{"formula": "ordered AlP0.5As0.5", "sg": "R3m", "xc": "PBE+SOC", "harmonic mean of the directional hole effective masses [m_e]": 0.291}
{"formula": "NiIrFe2", "sg": "P4/mmm", "xc": "GGA-PBE", "mass density [g/cm^3]": 11.94, "average nearest-neighbor distance [Å]": 2.525, "a [Å]": 3.017, "cell parameter along the c axis [Å]": 11.08, "average Ir-site bond length (14 nearest neighbors) [Å]": 2.770}
{"formula": "SnZrBa2O6", "sg": "P4/mmm", "xc": "GGA-PBE", "shear modulus (VRH average) [GPa]": 89.83, "VRH Young's modulus [GPa]": 222.8, "elastic constant C11 [GPa]": 268.5, "elastic constant C12 [GPa]": 77.69, "elastic constant C13 [GPa]": 79.57}
{"formula": "AlBAsSb", "sg": "R3m", "case": "+1.5% biaxial strain in the (0001) plane", "xc": "r²SCAN", "N(E) within ~0.2 eV of E_F [states/eV per atom]": 0.105, "strain-induced change in total energy [meV/atom]": 3.280, "direction-averaged in-plane stress σ_ip (positive for tension) [GPa]": 1.735}
{"formula": "A7 Sb", "case": "at 2 GPa", "lab value": "Sb (rhombohedral, R-3m) at ambient pressure: melting point = 904 K", "xc": "GGA-PBEsol", "melting point [K]": 744.6}
{"formula": "Hf2CN", "sg": "R-3m", "case": "+3% uniaxial strain along [0001]", "xc": "LDA", "volume [A^3/atom]": 11.8}
{"formula": "hcp Cu", "sg": "P63/mmc", "lab value": "Cu (Fm-3m): density = 8.96 g/cm³ (at STP)", "xc": "GGA-PBEsol", "remark": "doubtful", "mass density [g/cm^3]": 9.316}
{"formula": "PtSnSe4", "sg": "P-3m1", "case": "+1% uniaxial strain along [11-20]", "xc": "PBE+D3(BJ)", "a [Å]": 3.814, "cell parameter along the c axis [Å]": 10.67, "mass density [g/cm^3]": 7.728, "average nearest-neighbor distance [Å]": 2.629, "shortest Se–neighbor distance in the first coordination shell [Å]": 2.533, "maximum first-shell bond length around selenium [Å]": 2.733}